With transition-state theory on rev-vdW-DF2//r2SCAN+rVV10, we obtain for HfCl4 adsorbed on a full inhibitor layer of pyridine (bound by pyridine → C5H4N* + H*; 2.0 per nm²), less one molecule per cell, on amorphous MoO3 with 4.1 × 10¹⁴ OH/cm² (model of Mo native oxide) (1.46 nm² surface unit cell) (remark: not checked against measurements; a better pose may have been missed; one patch of a glass that a learned potential made; with estimated vibrations) an Arrhenius E_des for intact molecular desorption at 250 °C of 1.53 eV, a log10 of the first-order rate constant for molecular desorption in s⁻¹ at 150 °C of 0.1, a log10 of the first-order rate constant for molecular desorption in s⁻¹ at 250 °C of 3.6 and a log10 of the first-order rate constant for molecular desorption in s⁻¹ at 350 °C of 5.9.

Calculations on bis(hexafluoroacetylacetonato)copper adsorbed on a full inhibitor layer of aniline (bound by aniline → C6H6N* + ½ H2; 5.4 per nm²), less one molecule per cell, on clean Cu(111) surface (1.48 nm² surface unit cell) with transition-state theory on r2SCAN+rVV10 (remark: not checked against measurements; crowded by its periodic images; with estimated vibrations) yield an Arrhenius E_des for intact molecular desorption at 250 °C of 0.85 eV, a base-10 logarithm of the Arrhenius A factor for non-dissociative desorption in s⁻¹ at 250 °C of 18.8, a log10 of the first-order rate constant for molecular desorption in s⁻¹ at 150 °C of 8.6, a log10 of the first-order rate constant for molecular desorption in s⁻¹ at 250 °C of 10.6 and a log10 of the first-order rate constant for molecular desorption in s⁻¹ at 350 °C of 11.9.

Calculations on the reaction C3H7O* → C3H6 + OH* at a full inhibitor layer of isopropanol (bound by iPrOH → C3H7O* + ½ H2; 4.0 per nm²) on clean W(110) surface (1.48 nm² surface unit cell) with transition-state theory on rev-vdW-DF2//r2SCAN+rVV10 (remark: r2SCAN+rVV10 missed its lab check on layers' densities and losses; with estimated vibrations) yield an Arrhenius Ea of the forward reaction at 250 °C of 0.94 eV, a log10 of the first-order rate constant of the forward reaction in s⁻¹ at 250 °C of 4.4 and a log10(k_rev/s⁻¹) at 250 °C of 8.0.

Calculations on tetrakis(dimethylamido)hafnium adsorbed on a full inhibitor layer of benzoic acid (bound by PhCOOH + OH* → C7H5O2* + H2O; 5.0 per nm²) on amorphous HfO2 with 6.7 OH per nm² (1.19 nm² cell) with transition-state theory on r2SCAN+rVV10 (remark: not checked against measurements; one patch of a glass that a learned potential made; with estimated vibrations) yield a log10 of the first-order rate constant for molecular desorption in s⁻¹ at 150 °C of 11.6.